DFT results

We ran optB88-vdW on InAl5N5Sb [P3m1] and found that its formation energy is -1.1 eV/atom.

When HfNi2Si2 [I4/mmm] (at 6 GPa) is calculated with GGA-PBE, the volume is 13 Å³/atom.

When MgGeO2 [Pmn21] is calculated with GGA-PBEsol, the electron effective mass is 0.64 m_e.

When PtCo3Si4 [R3] is calculated with PET-OMat-S (machine-learned potential), the lowest optical phonon at the zone centre (negative if imaginary) is 99.41 cm⁻¹.

When La2Ag3Cu3Al4 [Amm2] is calculated with vdW-DF-C09, the volume is 18 Å³/atom.

We ran GGA-PBE on Ga3Sb3N4As2 [Cm] and found that its formation energy is 0.3 eV/atom.

When ZnCr2O2Se2 [Cm] (FM) is calculated with PBE0, the largest spin moment on one atom is 2.645 μB.

When Ti3HfCN3 [Amm2] (+2.25% isotropic strain within the (100) plane) is calculated with GGA-PBE, the lattice constant a is 3.048 Å, the lattice constant b is 8.896 Å, the lattice constant c is 6.303 Å, the density is 7.309 g/cm³, the mean distance to the nearest neighbour is 2.169 Å and the shortest distance from N to its first shell of neighbours is 2.166 Å.

When Mg3InGaO6 [R3m] is calculated with MACE-MPA-0 (machine-learned potential), the elastic constant C44 is 51.22 GPa, the Poisson's ratio (Hill average) is 0.328, the longitudinal speed of sound in a polycrystal is 6.712 km/s, the transverse speed of sound in a polycrystal is 3.397 km/s and the elastic Debye temperature is 492.5 K.

When ordered Ga0.75Al0.25Te0.125Se0.875 [P3m1] is calculated with r²SCAN, the hole mass (harmonic mean over directions) is 0.282 m_e.

When CdTi4P4S [I4/mmm] (at 4 GPa) is calculated with GGA-PBE, the density of states within about 0.2 eV of the Fermi level is 0.682 states/eV per atom.

When ordered Al0.75In0.25P [P-43m] (-0.5% isotropic strain within the (001) plane) is calculated with GFN1-xTB (tight binding) (remark: without LO-TO splitting), the highest zone-center phonon is 365 cm-1.

When ordered Ge1.5Si1.5N4 [R3] (+2.25% isotropic strain within the (0001) plane) is calculated with PET-OMat-S (machine-learned potential), the volume is 11 Å³/atom.

When NaAu2 [Fd-3m] (-1.5% biaxial strain in (001), no Poisson relaxation) is calculated with PET-MAD-S 1.6 (machine-learned potential), the lowest optical phonon at the zone centre (negative if imaginary) is 62.83 cm⁻¹.

When lithium tantalate [C2/c] (-2% isotropic strain within the (100) plane) is calculated with GGA-PBE, the lattice constant a is 5.687 Å, the lattice constant b is 8.695 Å, the lattice constant c is 9.783 Å, the density is 6.490 g/cm³, the mean distance to the nearest neighbour is 1.963 Å and the shortest distance from Li to its first shell of neighbours is 1.967 Å. Experiment gives unstrained LiTaO3 (trigonal, R3c) a density of 7.45 g/cm³ (single crystal, 298 K).

We ran GGA-PBE on CsAu3O2 [P-3m1] (-0.75% isotropic strain within the (10-10) plane) and found that its strain normal to the (10-10) plane is 0.663 %.

We ran DFT-LDA on ordered SnS0.5SeTe0.5 [P3m1] (remark: doubtful: it includes the strain energy of another functional's geometry) and found that its formation energy is -0.3 eV/atom.

We ran GGA-PBEsol on B1 zirconium mononitride (remark: without LO-TO splitting) and found that its highest zone-center phonon is 501 cm-1.

When Zr3CN2 [P-3m1] (+2% biaxial strain in the (0001) plane) is calculated with LAK, the computed band gap is 0.0 eV.

We ran DFT-LDA on cupric chloride [P-3m1] (remark: doubtful: it includes the strain energy of another functional's geometry) and found that its energy relative to the P4/mmm structure is -197.2 meV/atom.

When L12 Ni3Ge [Pm-3m] is calculated with r²SCAN, the bulk modulus is 214 GPa.

When cristobalite-type boron phosphate [I-4] (+1.6% isotropic strain within the (001) plane) is calculated with GGA-PBEsol (remark: doubtful), the hole mass (harmonic mean over directions) is 2.703 m_e.

We ran r²SCAN on LaYAl2O6 [R32] and found that its volume is 11 Å³/atom.

We ran SevenNet-l3i5 (machine-learned potential) on TaMoC2 [R-3m] and found that its formation energy is -0.3 eV/atom.